Calculated properties

compound	symmetry	system	theory	result
Nb₃Al	Pm3̄n, no. 223	free-standing [100] nanowire (d = 0.42 nm), modeled as a periodic AlNb₃ cell of 4 atoms	RPBE on rescaled r2SCAN geometries	Fermi-level density of states D(EF) after broadening (EF lying in the energy gap) 0.0029 states/(eV atom)
Ru(acac)3 adsorbed on Al-terminated RuAl(100) precovered with 2.5 CH3 per nm²	-	1.61 nm² cell, acac: acetylacetonate	rev-vdW-DF2	shortest adsorbate-to-substrate C–Al bond distance 2.15 angstrom; shortest adsorbate-to-substrate O–Al bond distance 1.84 angstrom; longest C-C bond length in the adsorbate 1.53 angstrom; longest Ru-O bond length in the adsorbate 2.35 angstrom; longest C-O bond length in the adsorbate 1.46 angstrom